DFT results

formula & symmetry & theory & remark & enthalpy of formation [eV atom⁻¹] \\
\hline
LiSbSeS & Cc, no. 9 & LAK & doubtful: it includes the strain energy of another functional's geometry & -0.69 \\
CdSnI3Br & Cm & PET-OMat-S (machine-learned potential) & doubtful: it includes the strain energy of another functional's geometry & -0.74 \\
C14 HfAl2 & P63/mmc & PBEsol & - & -0.45 \\
PbSiGe2 & Cm, no. 8 & PBE & - & 0.19 \\
Sn3N4 & I-43d & optB88-vdW & - & 0.14 \\
IrCoGe2 & P2_1, no. 4 & PBEsol & - & -0.24 \\
Bi3SbTe6 & Pm & PBEsol+D3(BJ) & doubtful: it includes the strain energy of another functional's geometry & -0.15 \\
H4MnO2BrCl & Cm, no. 8 & LDA & not the ground state; doubtful: it includes the strain energy of another functional's geometry & -1.26 \\
ordered TaAs0.5P0.5 & Imm2, no. 44 & PET-OMat-S (machine-learned potential) & - & -0.72 \\
ordered Hf0.5Zr0.5Br4 & P2, no. 3 & LDA & doubtful: it includes the strain energy of another functional's geometry & -1.72 \\
ordered Pt2Si0.75Ge0.25 & P4/mmm, no. 123 & r2SCAN+D3(BJ)-ATM & - & -0.69 \\
ordered Ta0.5Nb0.5N & Pmm2, no. 25 & PBEsol & - & -1.37 \\